First-principles data

Hf2TaSi2 [P4/mbm, no. 127]
functional: r²SCAN
R at λ = 450 nm: 45 %
R at λ = 550 nm: 47 %
R at λ = 633 nm: 49 %
R at λ = 650 nm: 50 %

LaSc2O4 [Fd-3m, no. 227]
functional: r²SCAN
Fermi-level DOS projected onto La 5d orbitals (per eV per La atom): 0.29
Fermi-level DOS projected onto La 4f orbitals (per eV per La atom): 0.38
Fermi-level DOS projected onto Sc 3d orbitals (per eV per Sc atom): 0.81
Fermi-level DOS projected onto O 2p orbitals (per eV per O atom): 0.045

Ba4PAt3 [Cmmm, no. 65]
functional: r2SCAN+rVV10
density of states at the Fermi energy including spin-orbit interaction: 0.49 per eV per atom

Sn6PSe3S2 [C2/m, no. 12]
functional: r2SCAN+rVV10
Fermi-level DOS projected onto Sn 5s orbitals (per eV per Sn atom): 0.14
Fermi-level DOS projected onto Sn 5p orbitals (per eV per Sn atom): 0.13
Fermi-level DOS projected onto P 3p orbitals (per eV per P atom): 0.38
Fermi-level DOS projected onto Se 4p orbitals (per eV per Se atom): 0.23
Fermi-level DOS projected onto S 3p orbitals (per eV per S atom): 0.18

Ba2YZrO6 [Fm-3m, no. 225]
functional: r²SCAN
Fermi-level density of states: 0.50 per eV per atom

NaMn3Cl8 [C2/m]
functional: r2SCAN+U+rVV10
C44: 5.6 GPa
C55: 4.7 GPa
C66: 19.8 GPa
C15: -1.2 GPa
C25: 3.1 GPa
C35: 0.4 GPa

CaFeIn5 [P4/mmm]
functional: r²SCAN
magnetic moment per atom: 0.00 μ_B/atom

Ga5As2PS3 [Pmm2, no. 25]
functional: r²SCAN
C11: 129 GPa
C12: 11.4 GPa
C13: 34.2 GPa
C22: 116 GPa
C23: 32.2 GPa
C33: 81.3 GPa